[r²SCAN] HfC (Fm-3m), La migration by the vacancy mechanism, on Hf's site, paired with a vacancy of Hf: Bader charge on La in the most stable configuration = 1.37 e, μ(La) in the lowest-energy state = 0 μB, relaxation volume in the lowest-energy state = 4.7 Å³, minimum La-C distance in the ground state = 2.48 angstrom, minimum La-Hf distance in the ground state = 3.22 angstrom